Computed values

Q: What does PBE+D3(BJ) give for SbVSe4 in P3m1, trigonal?
A: The ρ_calc is 5.948 g/cm3, the average distance from each atom to its closest neighbor is 2.636 Å, the unit-cell parameter a is 3.623 Å, the unit-cell edge length c is 11.99 Å and the average nearest-neighbor distance at the 6-coordinate Sb site is 2.732 Å.